Simulation summary

Sn<sub>2</sub>GeSi<sub>5</sub> (space group Pm, monoclinic)
functional: PET-MAD-S 1.6 (machine-learned potential)
G<sub>H</sub>: 38.95 GPa
VRH Young's modulus: 98.10 GPa
ν<sub>VRH</sub>: 0.259
empirically estimated Vickers hardness: 5.881 GPa
longitudinal acoustic velocity (polycrystalline average): 5.536 km s⁻¹
speed of sound (shear waves, polycrystal): 3.155 km s⁻¹